Q: What does DFT-PBEsol give for ordered Sc₀.₂₅In₀.₅Ga₀.₂₅N in C2/m (-1.5% isotropic strain within the (010) plane)?
A: The lowest q = 0 optical phonon frequency ν_opt (minus sign if imaginary) is 119.1 cm⁻¹, the average electronic part of the relative permittivity is 9.692 and the mean long-wavelength refractive index is 3.113.

Task: estimate the WC result for CaLiSn in I4/mmm.
Answer: lowest q = 0 optical phonon frequency ν_opt (minus sign if imaginary) 61.00 cm⁻¹

Task: estimate the DFT-r2SCAN result for MnPd5 in P-62m (remark: not the ground state).
Answer: lowest q = 0 optical phonon frequency ν_opt (minus sign if imaginary) 98.84 cm⁻¹

Q: What does DFT-PBEsol give for Nb2Sn in Cmmm (on the lattice of Hf2Sn)?
A: The lowest q = 0 optical phonon frequency ν_opt (minus sign if imaginary) is 67.12 cm⁻¹.